| formula | space group | theory | result |
|---|---|---|---|
| Ba3S4Se3Zr2 | #139 | derived from perturbation theory for the dielectric response (r2SCAN) | maximum refractive index n over all polarization directions 2.79; largest principal value of Z*(Zr) 7.95 e |
| Pb3S4Sb2Te2 | #166 | derived from perturbation theory for the dielectric response (r2SCAN) | maximum refractive index n over all polarization directions 4.39; average transverse effective charge of lead 4.62 e |
| Br2Cl2Zr | #65 | derived from perturbation theory for the dielectric response (r2SCAN) | maximum refractive index n over all polarization directions 2.11; largest principal value of Z*(Zr) 6.11 e |
| ScTe2Tl | #166 | derived from perturbation theory for the dielectric response (r2SCAN) | maximum refractive index n over all polarization directions 3.40; average transverse effective charge of thallium 2.37 e |